At the r²SCAN+U level, K2NaMnCl6 (P21/c) shows a magnetization M of 0.4 Bohr magnetons per atom.

According to PBE, CuMnO$_{3}$ (No. 2) has a magnetization M of 0.4 Bohr magnetons per atom.